First-principles data

We ran PBE+U on GePb2O6 (C222) and found that its me* is 0.35 m_0.

We ran GGA-PBEsol on ZnGeCSe (I2_12_12_1) (under biaxial strain of +4.5% in the (100) plane) (remark: doubtful: the gap is so narrow that the bands may be inverted) and found that its me* is 0.38 m_0.

We ran GGA-PBEsol on TaNO (C2/m) ([001] axis strained uniaxially by -1.6%) and found that its me* is 1.10 m_0.

When HfZrSi2O8 (Amm2) is calculated with GGA-PBEsol, the me* is 0.39 m_0.

When Ga2InYO6 (R3) is calculated with GGA-PBEsol, the me* is 0.27 m_0.

When CdSnO2 (P4mm) (at 3 GPa) is calculated with PBE+D3(BJ) (remark: doubtful: the gap is so narrow that the bands may be inverted), the me* is 0.35 m_0.

We ran GGA-PBE on Sr2AlNbO6 (strontium aluminum niobate) (P4/mmm) ([100] axis strained uniaxially by +1.5%) and found that its me* is 0.41 m_0.

When ordered Sc0.4In0.4Al0.2N (C2/m) is calculated with r²SCAN, the me* is 0.55 m_0.

When AlInScN3 (P3m1) (uniaxial [11-20] strain of +1.5%, laterally clamped) is calculated with r²SCAN (remark: doubtful), the me* is 0.66 m_0.

We ran GGA-PBE on MgPbSeTe (R3m) and found that its me* is 0.23 m_0.

When GaZnScO4 (R3m) is calculated with LDA, the me* is 0.26 m_0.

When m-lithium zirconate is calculated with GLLB-SC, the me* is 0.89 m_0.